DFT results

According to DFT-r2SCAN, RhPtZn2 [P4/mmm] has a G of 75 GPa and a modulus of elasticity of 201 GPa. At the DFT-r2SCAN level, TiV2C3 [C2/m] shows a G of 220 GPa and a modulus of elasticity of 531 GPa. According to DFT-r2SCAN, TiMnH [Pmma] has a G of 59 GPa and a modulus of elasticity of 147 GPa. At the DFT-r2SCAN level, Zr2(CN2)N2 [P-3m1] shows a G of 32 GPa and a modulus of elasticity of 89 GPa. According to DFT-r2SCAN, NbV4Ga3 [Im-3m] has a G of 50 GPa and a modulus of elasticity of 134 GPa. At the DFT-r2SCAN level, Mo4Fe3Si5 [Amm2] (NM calculation) shows a G of 144 GPa and a modulus of elasticity of 367 GPa. At the r2SCAN+rVV10 level, ThSe2 [Pnma] shows a G of 33 GPa and a modulus of elasticity of 87 GPa. At the DFT-r2SCAN level, ThFe2 [P63/mmc] shows a G of 46 GPa and a modulus of elasticity of 119 GPa. At the DFT-r2SCAN level, Zr2SbO6 [Cc] shows a G of 86 GPa and a modulus of elasticity of 220 GPa. At the r2SCAN+U level, BaVF4 [Cmc2_1] shows a G of 26 GPa and a modulus of elasticity of 67 GPa. According to DFT-r2SCAN, Rb10MoAs14O2S2I2 [P1] has a G of 4 GPa and a modulus of elasticity of 11 GPa. At the DFT-r2SCAN level, Co4ZnGa3 [Im-3m] shows a G of 96 GPa and a modulus of elasticity of 241 GPa.